We ran r²SCAN+rVV10 on Cs2NiI2Br4 (I4/mmm) and found that its net moment is 0.00 μB per atom.